DFT results

ScTh3N5 (P3m1, trigonal) | HSEsol | ΔHf -1.7 eV atom⁻¹
Ru2Nb3O10 (P42/mnm, tetragonal) | r2SCAN | theoretical density 6.29 g/cm3 | signed distance to the hull of all other phases (positive above) 15 meV per atom | atomisation energy per atom 6.32 eV atom⁻¹ | total DOS at the Fermi energy 0.20 per eV per atom
Li3Tc2O8F (Pnma, orthorhombic) | r2SCAN+rVV10 | ΔHf -2.0 eV atom⁻¹
BaZrPb (I4/mmm, tetragonal), no spin | r2SCAN+rVV10 | V/N 33 Å³/atom
SrLaPSe (P4/mmm) | HSE06 | ΔHf -2.0 eV atom⁻¹
Ga3Al5O12 (Imma, orthorhombic) | HSE06 | calculated energy band gap 5.1 eV
alpha-Zn3V2O8 | r2SCAN | theoretical density 4.91 g/cm3 | signed distance to the hull of all other phases (positive above) 0 meV per atom | atomisation energy per atom 4.96 eV atom⁻¹; vs observed: density = 5000 kg/m³
Mo2OS3 (R3m, rhombohedral) | r2SCAN | V/N 18 Å³/atom
Ni(OH)2 (P-3m1, trigonal) | r2SCAN+U+rVV10 | shear modulus G 46 GPa | E 115 GPa
AgZn2InTe4 (I-42m, tetragonal) | r2SCAN+rVV10 | theoretical density 5.83 g/cm3 | signed distance to the hull of all other phases (positive above) 10 meV per atom | atomisation energy per atom 2.80 eV atom⁻¹
WMn4Sb4 (I4/m) | a learned potential, on slabs that it relaxed and DFT didn't | area-weighted surface energy of the Wulff shape (MLIP-relaxed slabs, no DFT relaxation) 0.69 J/m2 | area fraction of the dominant facet family in the Wulff shape (MLIP-relaxed slabs, no DFT relaxation) 65 % | equilibrium crystal shape (ECS) flatness (slabs relaxed by ML potential, not DFT) 1 | Wulff shape elongation (MLIP-relaxed slabs, no DFT relaxation) 1.83 | Wulff shape sphericity (MLIP-relaxed slabs, no DFT relaxation) 0.85
Mg6B14O26(SO4) (R3) | PBEsol | bulk modulus 145 GPa